Calculated properties

Calculations on TiZrCrRu [P4mm] with PBEsol+DMFT yield a largest long-lived d-shell local moment in the paramagnetic state of 1.647 μ_B, a largest instantaneous d-electron local moment of 2.574 μ_B and a quasi-particle mass in units of the bare band mass of 2.275.
Calculations on W₂IrRu [I4/mmm, #139] with PBEsol+DMFT yield a largest long-lived d-shell local moment in the paramagnetic state of 0.084 μ_B, a largest instantaneous d-electron local moment of 1.518 μ_B and a quasi-particle mass in units of the bare band mass of 1.050.
With PBEsol+DMFT, we obtain for Hf₄CoAl [I422, #97] a largest long-lived d-shell local moment in the paramagnetic state of 0.128 μ_B, a largest instantaneous d-electron local moment of 1.441 μ_B and a quasi-particle mass in units of the bare band mass of 1.073.
Calculations on NbPt₂ [Cmcm, #63] with PBEsol+DMFT yield a largest long-lived d-shell local moment in the paramagnetic state of 0.117 μ_B, a largest instantaneous d-electron local moment of 1.690 μ_B and a quasi-particle mass in units of the bare band mass of 1.064.
With PBEsol+DMFT, we obtain for Heusler MnFe₂Ga (remark: not the ground state) a largest long-lived d-shell local moment in the paramagnetic state of 2.902 μ_B and a largest instantaneous d-electron local moment of 3.217 μ_B.
Calculations on CaRu2Zn2B [P4/mmm] with PBEsol+DMFT yield a largest long-lived d-shell local moment in the paramagnetic state of 0.155 μ_B, a largest instantaneous d-electron local moment of 1.400 μ_B and a quasi-particle mass in units of the bare band mass of 1.211.
Calculations on Mg₃Mn₃Se₄Te₂ [P3m1, #156] (+3% (0001) biaxial strain, out-of-plane dimension fixed) with PBEsol+DMFT (remark: not the ground state) yield a largest long-lived d-shell local moment in the paramagnetic state of 4.857 μ_B and a largest instantaneous d-electron local moment of 4.871 μ_B.
Calculations on NbIr₂Cu [I4/mmm, #139] with PBEsol+DMFT yield a largest long-lived d-shell local moment in the paramagnetic state of 0.033 μ_B, a largest instantaneous d-electron local moment of 1.679 μ_B and a quasi-particle mass in units of the bare band mass of 1.018.
With PBEsol+DMFT, we obtain for Ba₂MoCuN [P4/mmm, #123] a largest long-lived d-shell local moment in the paramagnetic state of 1.695 μ_B and a largest instantaneous d-electron local moment of 2.331 μ_B.
With PBEsol+DMFT, we obtain for Pt₅Rh [P4/mmm, #123] a largest long-lived d-shell local moment in the paramagnetic state of 0.251 μ_B, a largest instantaneous d-electron local moment of 1.296 μ_B and a quasi-particle mass in units of the bare band mass of 1.071.
With PBEsol+DMFT, we obtain for titanium(I) fluoride [R3̄m, #166] (+2% (0001) biaxial strain, out-of-plane dimension fixed) a largest long-lived d-shell local moment in the paramagnetic state of 0.084 μ_B, a largest instantaneous d-electron local moment of 1.552 μ_B and a quasi-particle mass in units of the bare band mass of 1.252.
With PBEsol+DMFT, we obtain for TiSi₂C₃ [P3m1, #156] (constrained to the TaSi₂C₃ lattice) a largest long-lived d-shell local moment in the paramagnetic state of 0.000 μ_B and a largest instantaneous d-electron local moment of 1.460 μ_B.